First-principles data

Calculations on PtCoNi6 (P4/mmm) with PBE yield a net magnetic moment of 0.78 μB/atom.

Calculations on the (11-20) surface of In2Ga3As5 (R3m) (4.2 Å film) with PBE yield a surface energy of 0.37 J/m2.